According to TM, MgPtCu₂ in P4/mmm, #123 has a density of states within about 0.2 eV of the Fermi energy of 0.210 states/eV per atom and an average band velocity magnitude at EF of 8.508 10⁵ m/s.

At the MACE-MPA-0 (machine-learned potential) level, NaBiS₂ in R-3m, #166 (remark: without LO-TO splitting) shows a highest Γ-point phonon frequency of 246 cm⁻¹.

According to HSE06, Cd₂HgBe₂S₅ in R3m, #160 has a computed energy gap of 2.0 eV.

At the mBJ level, InAl₂As₂Sb in Pm, #6 (at the lattice parameters of GaAl₂As₂Sb) shows a computed minimum vertical band gap of 0.939 eV.

According to r2SCAN+rVV10, Sn₂Sc₂S₅ in P-3m1, #164 (remark: doubtful: the gap is so narrow that the bands may be crossed or inverted) has a computed energy gap of 0.1 eV.

Measurements on unstrained WN (phase not stated) find a density of 15940 kg/m³. At the r²SCAN level, WN in Pm-3m (-1% biaxial strain in the (001) plane) shows a crystal density of 14.53 g cm⁻³, an average nearest-neighbor distance ⟨dNN⟩ of 2.030 Å, a distance from tungsten to the closest atom in its first coordination shell of 2.030 Å, a maximum distance from W to its first-shell neighbors of 2.057 Å and an ε⊥ (normal to the (001) plane) of 0.350 %.

According to vdW-DF-C09, CH₄ in I-43m, #217 (under 1.5 GPa) has a volume per atom of 7 Å3/atom.

According to r²SCAN, Al₄GeO₈ in C2/m, #12 (ε_[100] = -2%, uniaxial) has a volume per atom of 10 Å3/atom.